Simulation summary

HfO2 (Pca21), W on Hf's site, charge -2, spin 1, about C1 symmetry, nucleus: O with 3 Hf at 2.12 to 2.24 Å and 1 W at 2.20 Å, 2.2 Å from the atom with the most spin / HSE06 hybrid DFT (remark: this charge is never the stable one; the electron may be partly the host's own) / net p spin on the atom (in its PAW sphere): 0.020 electrons